Calculated properties

- reaction H2* → 2 H* on Si-terminated C54-TiSi2(111): RPBE//rev-vdW-DF2 (remark: not checked against measurements) ΔrE for separately adsorbed species -0.26 eV
- amorphous Si3N4 with 4.3 NH2 and 4.3 NH per nm², Mo(C6H6)2 adsorbed, 1.16 nm² cell, gas at 10 Pa: transition-state theory on ωB97M-V//r2SCAN+rVV10 (remark: not checked against measurements; a structure isn't fully relaxed; one patch of a glass that a learned potential made; the slab has a lower form) log10 of the fractional coverage of physisorbed or chemisorbed intact molecules in equilibrium with the gas at 250 °C, not counting reactions -4.7
- p(2×1)-O/Mo(110) (0.5 ML, threefold hollow), C atom (bonded to O and Ru) of intact adsorbed tricarbonyl(1,3-cyclohexadiene)ruthenium, coverage = 0.89/nm2: r2SCAN+rVV10 (remark: at best metastable, as a reacted form is lower) d(C–O) 1.14 Å, d(C–Ru) 1.90 Å, vertical position with respect to the top non-H surface atom prior to adsorption 2.5 Å
- gaseous BCl3(thf), name: trichloro(tetrahydrofuran)boron: ωB97M-V without VV10//ωB97X-D3(BJ) (remark: not checked against measurements) orientationally averaged static electronic polarizability 15.7 Å³
- R3m-phase InGaZnO4 doped on the O site at H/(H + O) = 6.25 at.% (3.1×10²¹ H atoms/cm³), crystal with Ga and Zn in separate layers, periodic array of neutral dopants, site beside 1 Ga and 3 Zn, at the undoped r2SCAN lattice, no spin-orbit coupling: r²SCAN (remark: the same calculation in HSE06 missed its lab check) computed shift in bandgap energy from the undoped to the doped crystal (host-like band edges) 0.660 eV
- Zr(SiH3)Cl2⁻ + Cl dissociation channel of electron attachment to an isolated Zr(SiH3)Cl3 molecule: r2SCAN-D4//ωB97X-D3(BJ) (remark: not checked against measurements) thermodynamic energy threshold E_thr at 0 K 3.36 eV
- am-SiO2 with a surface OH concentration of 4.1 per nm², C atom (in C2H5Al; bonded to 2 H, C and Al) of the adsorbed product of the step O-H* + O-AlEt2* → (O)2AlEt* + C2H6 (earlier: AlEt3 monomer binds at O-H and loses Et as C2H6), coverage = 0.69/nm2: r2SCAN ΔSCF on r2SCAN+rVV10 geometries (remark: not checked against measurements; one small patch, and a learned potential made the glass; the surface is metastable, as it has a lower form; the product may have lower forms) C 1s chemical shift referenced to C attached to 2 H, C and Al in triethylaluminum (TEA) vapor 0.71 eV, initial-state part of the C 1s shift (relative to C bonded to 2 H, C and Al in gaseous AlEt3) 1.10 eV, final-state (screening) part of the C 1s shift (relative to C bonded to 2 H, C and Al in gaseous AlEt3) -0.39 eV
- single oxygen vacancy with an added NH unit near the amorphous SiO2/amorphous InGaZnO4 heterointerface, 0.8 Å deep in a-InGaZnO4, measured from interface 1: TASK (remark: one site in one model; a metastable level in HSE06; includes a wider rearrangement of the stack; the same calculation in HSE06 missed its lab check) (+2/+1) charge transition level above the a-InGaZnO4 VBM 0.67 eV
- monoclinic HfO2 (space group P21/c), B on Hf's site, charge +1, spin 1, about C1 symmetry, nucleus: O with 3 Hf at 2.11 to 2.24 Å and 1 O at 2.19 Å, 3.84 Å from the atom with the most spin: DD-PBE0 on HSE06 geometries (remark: a lower, rearranged state exists) a_iso(¹⁷O) -17.7 MHz, ¹⁷O anisotropic HFCC A_aniso (A∥ = A_iso + 2A_aniso) -51.4 MHz, nuclear quadrupole coupling constant of ¹⁷O -10.6 MHz, integrated spin magnetization in the atom's Voronoi volume 0.653 electrons
- 4H-silicon carbide (space group P6_3mc), complex of a H interstitial and a B dopant on a C site, 4H, C(k) site, q = -1, S = 1/2, approx. Cs symmetry: r2SCAN on HSE06 geometries (remark: this charge is never the stable one) total boron spin population 0.08 electrons, total carbon spin population 0.27 electrons, total hydrogen spin population 0.15 electrons, total silicon spin population 0.50 electrons
- Al(CH3)3F* + TaF4* → Al(CH3)2F* + Ta(CH3)F4* on Al3Ta(110) (Al termination): harmonic transition-state theory on r2SCAN+rVV10//rev-vdW-DF2 (remark: the same calculation in rev-vdW-DF2 missed its lab check on barriers; the saddle is only one stage's, and another may be higher; DFT didn't follow the whole path) log10 k_fwd (s⁻¹ per site, unit coverages) at 200 °C 7.7, log10 k_fwd (s⁻¹ per site, unit coverages) at 300 °C 8.4, log10 k_fwd (s⁻¹ per site, unit coverages) at 400 °C 8.9, base-10 logarithm of the per-site reverse rate constant in s⁻¹ at 300 °C and unit coverages 5.1
- dissociation of gaseous Pt(CO)2⁻ into Pt(CO)⁻ and CO: ωB97M-V//ωB97X-D3(BJ) (remark: not checked against measurements) dissociation energy D_0 1.82 eV